aqueous-phase Ge–H bond breaking induced by HF2⁻ in the Ge(GeH3)(SiH3)2–H cluster representing SiGe, microsolvated by 3 additional H2O, c(etchant) = 1 mol/L, direct path without an adduct | LC-ωPBE-D3(BJ)/SMD//B3LYP-D4 (remark: this method missed its lab check) | G_rel of the reactant complex (RC) at 25 °C, with the infinitely separated reactants set to zero: 29.8 kJ mol⁻¹ | G(TS) − ΣG(isolated reactants) at 25 °C for Ge–F formation and Ge–H scission with H transfer: 145.7 kJ mol⁻¹ | product-complex free energy at 25 °C, referenced to the free reactants: 38.9 kJ mol⁻¹
aqueous-phase acidic Si–F hydrolysis with H3O⁺ in a Si(SiH3)3–F cluster representing silicon after halogen etching, microsolvated by 2 additional H2O, c(etchant) = 1 mol/L, direct path without an adduct | PBE0-D3(BJ)/SMD//B3LYP-D4 (remark: this method missed its lab check; probably too high, as the hydronium must stay beside the bond) | G_rel of the reactant complex (RC) at 25 °C, with the infinitely separated reactants set to zero: 28.5 kJ mol⁻¹ | ΔG‡ relative to separated reactants (Si-O forming, Si-F breaking, H transfer, 25 °C): 81.1 kJ mol⁻¹ | product-complex free energy at 25 °C, referenced to the free reactants: 59.4 kJ mol⁻¹
attack of two HF molecules in water that cleaves the Si–N bond of Si(CH3)3-NHSiH3 (a molecular model of SiCN), associative route in 1 M pre-associated etchant with 3 extra explicit solvent waters | ωB97M-V/C-PCM//B3LYP-D4 (remark: this method missed its lab check) | G_rel of the reactant complex (RC) at 25 °C, with the infinitely separated reactants set to zero: 21.8 kJ mol⁻¹ | free energy of TS1 (Si–F formation with H transfer) relative to the isolated reactants at 25 °C: 38.8 kJ mol⁻¹ | G(adduct intermediate) − G(separated reactants) at 25 °C: 21.4 kJ mol⁻¹ | product-complex free energy at 25 °C, referenced to the free reactants: -26.7 kJ mol⁻¹
aqueous oxidation of the Si-Si bond of SiF3-SiH2CH3 (a cluster model of carbon-doped silicon) by H2O2, microsolvated by 3 additional H2O, c(etchant) = 1 mol/L, oxidation in multiple steps | DLPNO-CCSD(T)/CBS//B3LYP-D4 plus ωB97M-V/SMD solvation (remark: this method missed its lab check) | G_rel of the reactant complex (RC) at 25 °C, with the infinitely separated reactants set to zero: 33.6 kJ mol⁻¹ | G(adduct intermediate) − G(separated reactants) at 25 °C: 49.7 kJ mol⁻¹ | Gibbs free energy change from the separate reactants to transition state 2 (Si–O bond formation, Si–Si and O–O bond rupture, H transfer) at 25 °C: 74.8 kJ mol⁻¹ | product-complex free energy at 25 °C, referenced to the free reactants: -533.3 kJ mol⁻¹
aqueous oxidation of the Si-P bond of Si(OH)3-PH2 (a cluster model of phosphorus-doped silicon) by HO2⁻, microsolvated by 3 additional H2O, c(etchant) = 1 mol/L, oxidation in multiple steps | PBE0-D3(BJ)/SMD//B3LYP-D4 (remark: this method missed its lab check) | G_rel of the reactant complex (RC) at 25 °C, with the infinitely separated reactants set to zero: -23.1 kJ mol⁻¹ | free energy of the Si–O bond-forming transition state TS1 relative to the isolated reactants at 25 °C: 23.8 kJ mol⁻¹ | G_rel of the 1st intermediate (adduct, T = 25 °C, referenced to separated reactants): 5.9 kJ mol⁻¹ | G_rel(TS2) at 25 °C (Si–P bond rupture, isolated reactants = 0): 21.2 kJ mol⁻¹ | free energy of intermediate 2, with the bond cleaved and a new group on the centre, relative to the isolated reactants at 25 °C: -16.2 kJ mol⁻¹ | ΔG_TS3 (relative to separated reactants, P-O formation, O-O cleavage, T = 25 °C): 26.4 kJ mol⁻¹
the aqueous cleavage of the Si-Si bond of Si(OH)-Si at a corner of a ten-atom cage cut from silicon and capped with H, as on a (111) face (a cluster model of silicon) by OH⁻, 3 further explicit waters, etchant at 1 mol/L, associative path | ωB97M-V/C-PCM//B3LYP-D4 (remark: this method missed its lab check) | G_rel of the reactant complex (RC) at 25 °C, with the infinitely separated reactants set to zero: -20.7 kJ mol⁻¹ | free energy of TS1 (Si–O formation with H transfer) relative to the isolated reactants at 25 °C: 36.9 kJ mol⁻¹ | G(adduct intermediate) − G(separated reactants) at 25 °C: 0.9 kJ mol⁻¹ | ΔG(TS2) vs. separated reactants (Si-Si breaks, H transfer, 25 °C): 23.7 kJ mol⁻¹ | product-complex free energy at 25 °C, referenced to the free reactants: -82.7 kJ mol⁻¹
cleavage of the Ta–O bond by H3PO4 in water for the TaO(OH)2-OTaO(OH)2 cluster model of Ta2O5, microsolvated by 6 extra waters, 1 mol/L etchant, metal binds the entering ligand first | ωB97M-V/C-PCM//B3LYP-D4 (remark: this method missed its lab check; includes the metal's uptake of water; the metal may hold too few waters; forms with a further bridge, which can be much lower, were left out) | G_rel of the reactant complex (RC) at 25 °C, with the infinitely separated reactants set to zero: -163.4 kJ mol⁻¹ | free energy of the Ta–O bond-forming transition state TS1 relative to the isolated reactants at 25 °C: -126.6 kJ mol⁻¹ | Gibbs free energy of the first intermediate (bond intact, new non-water ligand on the metal) relative to the separated reactants at 25 °C: -186.2 kJ mol⁻¹ | ΔG(IM2) relative to isolated reactants (bond unbroken, new metal-bound group other than H₂O, T = 25 °C): -149.5 kJ mol⁻¹ | Gibbs free energy of the third intermediate (bond intact, new non-water ligand on the metal) relative to the separated reactants at 25 °C: -110.3 kJ mol⁻¹ | Gibbs free energy change at 25 °C on going from the separated reactants to transition state 4 (breaking of the Ta-O bond): -107.1 kJ mol⁻¹
the aqueous cleavage of the Si-N bond of Si(NH2)(OH)2-NHSiH3 (a cluster model of silicon nitride) by OH⁻ with N(CH3)4⁺, 3 further explicit waters, etchant at 1 mol/L, its parts already together, associative path | r²SCAN-D4/SMD//B3LYP-D4 (remark: this method missed its lab check) | G_rel of the reactant complex (RC) at 25 °C, with the infinitely separated reactants set to zero: -15.5 kJ mol⁻¹ | free energy of TS1 (Si–O formation with H transfer) relative to the isolated reactants at 25 °C: 39.0 kJ mol⁻¹ | G_rel of the 1st intermediate (adduct, T = 25 °C, referenced to separated reactants): 14.0 kJ mol⁻¹ | G_rel of the 2nd TS (2 H transfers, T = 25 °C, zero at isolated reactants): 18.1 kJ mol⁻¹ | relative Gibbs energy of the adduct INT2 (25 °C, separated reactants as zero): -15.9 kJ mol⁻¹ | free-energy change from the separated reactants to the third transition state at 25 °C (breaking of the Si-N bond and transfer of 2 H): 34.2 kJ mol⁻¹
cleavage of the Si-Si linkage in the Si cluster model SiH3-SiH3 by aqueous F⁻, 6 extra explicit H2O, [etchant] = 1 M, associative pathway | ωB97M-V/C-PCM//B3LYP-D4 (remark: this method missed its lab check) | G_rel of the reactant complex (RC) at 25 °C, with the infinitely separated reactants set to zero: 31.0 kJ mol⁻¹ | free energy of the Si–F bond-forming transition state TS1 relative to the isolated reactants at 25 °C: 60.3 kJ mol⁻¹ | G_rel of the 1st intermediate (adduct, T = 25 °C, referenced to separated reactants): 51.5 kJ mol⁻¹ | free energy of intermediate 2, with the bond cleaved and a new group on the centre, relative to the isolated reactants at 25 °C: 78.7 kJ mol⁻¹ | relative free energy ΔG of the bond-cleaved intermediate Int3 bearing a new group on the centre at 25 °C (separated reactants taken as zero): 72.0 kJ mol⁻¹ | product-complex free energy at 25 °C, referenced to the free reactants: -45.6 kJ mol⁻¹
Si–O bond cleavage in Si(OSiH3)(OH)2-OSiH3 (a cluster model of SiO2) by HF2⁻ in aqueous solution, 2 extra explicit H2O, [etchant] = 1 M, associative pathway | ωB97M-V/SMD//B3LYP-D4 (remark: this method missed its lab check) | G_rel of the reactant complex (RC) at 25 °C, with the infinitely separated reactants set to zero: 11.4 kJ mol⁻¹ | free energy of the Si–F bond-forming transition state TS1 relative to the isolated reactants at 25 °C: 43.3 kJ mol⁻¹ | G_rel of the 1st intermediate (adduct, T = 25 °C, referenced to separated reactants): 31.7 kJ mol⁻¹ | relative Gibbs energy of the adduct INT2 (25 °C, separated reactants as zero): 34.3 kJ mol⁻¹ | relative Gibbs energy of TS3 (Si-O scission, 25 °C, separated reactants = 0): 37.3 kJ mol⁻¹ | product-complex free energy at 25 °C, referenced to the free reactants: 13.5 kJ mol⁻¹
the aqueous oxidation of the Si-Si bond of SiHF-Si on an edge of a ten-atom cage cut from silicon and capped with H, as on a (100) face (a cluster model of silicon) by H2O2 with HCl, 3 further explicit waters, etchant at 1 mol/L, its parts already together, one-step oxidation | ωB97M-V/SMD//B3LYP-D4 (remark: this method missed its lab check) | G_rel of the reactant complex (RC) at 25 °C, with the infinitely separated reactants set to zero: 29.8 kJ mol⁻¹ | Gibbs free energy of activation from the separated reactants, 3 × Si–O formed, Si–Si and O–O broken, 2 H transferred, T = 25 °C: 85.2 kJ mol⁻¹ | product-complex free energy at 25 °C, referenced to the free reactants: -483.4 kJ mol⁻¹
HF2⁻-mediated Ge–Si bond breaking with NH4⁺ participation in the SiGe model compound Ge(SiH3)2(OH)-SiH3 in water, direct reaction with 1 M pre-associated etchant without forming an adduct, 3 extra explicit solvent waters | LC-ωPBE-D3(BJ)/SMD//B3LYP-D4 (remark: this method missed its lab check) | G_rel of the reactant complex (RC) at 25 °C, with the infinitely separated reactants set to zero: 18.0 kJ mol⁻¹ | G_rel of the intermediate after bond scission and attachment of a new group to the center (25 °C, reference: separated reactants): 170.4 kJ mol⁻¹ | product-complex free energy at 25 °C, referenced to the free reactants: 5.1 kJ mol⁻¹